compound & space group & functional & modulus of elasticity in shear [GPa] & tensile modulus [GPa] \\
\hline
TcVCrO6 & #102 & r2SCAN+U & 115 & 298 \\
SnCdSb2 & #26 & r2SCAN+rVV10 & 19 & 51 \\
Be3SiB2 & #224 & DFT (PBE) & 174 & 385 \\
AcPoCl & #62 & r2SCAN+rVV10 & 26 & 67 \\